Crystal  Symmetry  Theory  Result
SnIr2Zr2Li2Ge  P-4m2  r²SCAN  effective mass of holes in the a–b plane 0.88 m_e; hole effective mass along [001] 0.65 m_e
ScNiRhZn intermetallic  F-43m  r²SCAN  unscreened free-carrier plasma energy ħω_p 3.86 eV; lowest plasmon excitation energy 13.75 eV; Q_LSP (−ε′/ε″) at 633 nm 0.19; absorptance averaged over the solar spectrum in the opaque limit 40 %; visible light transmission (VLT) through a 10 nm film 31 %; average interband ε₂ between 800 and 2500 nm 41
Al2Pt2PdFeTi2  P-4m2  r²SCAN  electric field gradient Vzz at Ti -0.54 ×10²¹ V/m²; asymmetry parameter of the electric field gradient at Ti 0.23; absolute value of eQV_zz/h at the titanium nucleus 3.20 MHz; highest-frequency Ti NQR line 0.683 MHz; electric field gradient Vzz at Fe 0.00 ×10²¹ V/m²; electric field gradient Vzz at Pd 0.94 ×10²¹ V/m²
Sc6CuIn5 intermetallic  Cmmm  r²SCAN  electric field gradient Vzz at Cu -0.49 ×10²¹ V/m²; asymmetry parameter of the electric field gradient at Cu 0.23; absolute value of eQV_zz/h at the copper nucleus 2.62 MHz; highest-frequency Cu NQR line 1.32 MHz
Zr2Co2Ag  P4/mbm  r²SCAN  imaginary dielectric function ε2 (interband only) at 3 eV 16; imaginary dielectric function ε2 (interband only) at 5 eV 6.8
Tl4BiSc3Te8 (thallium bismuth scandium telluride)  R-3m  r2SCAN+rVV10  electric field gradient Vzz at Bi -8.14 ×10²¹ V/m²; asymmetry parameter of the electric field gradient at Bi 0.00; absolute value of eQV_zz/h at the bismuth nucleus 83.0 MHz; highest-frequency Bi NQR line 13.8 MHz; electric field gradient Vzz at Sc -0.35 ×10²¹ V/m²; asymmetry parameter of the electric field gradient at Sc 0.67
Ra2OCl2  Ibam  r2SCAN+rVV10  conduction-band effective mass 0.38 m_e
Ra2Cu2CmNbO8  P4/mmm  r2SCAN+U  E_f -2.57 eV/atom